DFT results

wurtzite InSb, -1.5% biaxial strain in the (0001) plane | PBEsol | lattice strain Δd/d0 of the (0001) planes 0.825 %
Ge₃Si₇ in R3m, no. 160, -1.5% biaxial strain in the (0001) plane | PBE | lattice strain Δd/d0 of the (0001) planes 0.586 %
wurtzite GaN in P6₃mc, no. 186, +1.5% biaxial strain in the (0001) plane | PBEsol | lattice strain Δd/d0 of the (0001) planes -0.711 %
AlVN2H in P-6m2, +2% biaxial strain in the (0001) plane | PBEsol | lattice strain Δd/d0 of the (0001) planes -0.314 %
GeSiN₂ in R3m, no. 160, -2% biaxial strain in the (0001) plane | PBE+D3(BJ) | lattice strain Δd/d0 of the (0001) planes -0.035 %
LaLuAl₂O₆ in R32, no. 155, +2.4% biaxial strain in the (0001) plane | PBEsol | lattice strain Δd/d0 of the (0001) planes -1.151 %
MgGeN₂ in R3m, no. 160, +0.75% biaxial strain in the (0001) plane | PBEsol | lattice strain Δd/d0 of the (0001) planes -0.302 %
PtCu₄ in R3̄m, no. 166, +0.5% biaxial strain in the (0001) plane | r²SCAN | lattice strain Δd/d0 of the (0001) planes -0.410 %
K₂BaMgP₂O₈ in P3̄m1, no. 164, -1% biaxial strain in the (0001) plane | r²SCAN | lattice strain Δd/d0 of the (0001) planes 0.418 %
TaS₂ in R3̄m, no. 166, -1.5% biaxial strain in the (0001) plane | PBE+D3(BJ) | lattice strain Δd/d0 of the (0001) planes 0.562 %
Al₂NP in R3m, no. 160, -1.5% biaxial strain in the (0001) plane | PBE | lattice strain Δd/d0 of the (0001) planes 0.779 %
hcp Pt in P6₃/mmc, no. 194, +4.5% biaxial strain in the (0001) plane | PBEsol | lattice strain Δd/d0 of the (0001) planes -5.787 %
PbHfO3 in R3m, +1% biaxial strain in the (0001) plane | PBE | lattice strain Δd/d0 of the (0001) planes -0.797 %
AlBN₂ in P3m1, no. 156, -2% biaxial strain in the (0001) plane | PBEsol | lattice strain Δd/d0 of the (0001) planes 0.704 %
AlInGa₂S₆ in R3, no. 146, +2.4% biaxial strain in the (0001) plane | PBEsol | lattice strain Δd/d0 of the (0001) planes -1.796 %
Mo₄STe₇ in P3m1, no. 156, -1.2% biaxial strain in the (0001) plane | rev-vdW-DF2 | lattice strain Δd/d0 of the (0001) planes 0.717 %
MgZnSn2O6 in R3, +1.5% biaxial strain in the (0001) plane | PBEsol | lattice strain Δd/d0 of the (0001) planes -1.195 %
In₄PAsSb₂ in R3m, no. 160, -1% biaxial strain in the (0001) plane | PBEsol | lattice strain Δd/d0 of the (0001) planes 0.631 %
Pt3Se4Te2 in P3m1, -2% biaxial strain in the (0001) plane | rev-vdW-DF2 | lattice strain Δd/d0 of the (0001) planes 3.170 %
GaAlN₂ in P3m1, no. 156, +0.5% biaxial strain in the (0001) plane | PBEsol | lattice strain Δd/d0 of the (0001) planes -0.256 %
GeSc2TiO6 in R3, +2% biaxial strain in the (0001) plane | LDA | lattice strain Δd/d0 of the (0001) planes -2.549 %
Fe₃PtNi₄ in R3̄m, no. 166, +0.75% biaxial strain in the (0001) plane | PBEsol | lattice strain Δd/d0 of the (0001) planes -0.418 %
In₂Ga₂SSe₃ in P3m1, no. 156, +3% biaxial strain in the (0001) plane | PBE+D3(BJ) | lattice strain Δd/d0 of the (0001) planes -1.872 %
Sn₄S₇Se in P3m1, no. 156, +1.2% biaxial strain in the (0001) plane | PBE+D3(BJ) | lattice strain Δd/d0 of the (0001) planes -1.156 %
YNb₃C₃ in P6̄m2, no. 187, -1.5% biaxial strain in the (0001) plane | PBE | lattice strain Δd/d0 of the (0001) planes 1.238 %
ZrNbN₂ in P6̄m2, no. 187, +1% biaxial strain in the (0001) plane | PBEsol | lattice strain Δd/d0 of the (0001) planes -0.559 %
α-NaAlO₂, -1.2% biaxial strain in the (0001) plane | PBE | lattice strain Δd/d0 of the (0001) planes 0.364 %
hcp Co in P63/mmc, +1.6% biaxial strain in the (0001) plane | PBEsol | lattice strain Δd/d0 of the (0001) planes -0.822 %
AlInN2 in R3m, +2% biaxial strain in the (0001) plane | PBEsol | lattice strain Δd/d0 of the (0001) planes -1.014 %
Cu₄InGa₃O₈ in P3̄m1, no. 164, -3% biaxial strain in the (0001) plane | PBE | lattice strain Δd/d0 of the (0001) planes 1.384 %
TmAgGe in P6̄2m, no. 189, -4.5% biaxial strain in the (0001) plane | LDA | lattice strain Δd/d0 of the (0001) planes 4.436 %
CuInI₄ in R3̄m, no. 166, -1.5% biaxial strain in the (0001) plane | PBE+D3(BJ) | lattice strain Δd/d0 of the (0001) planes 1.329 %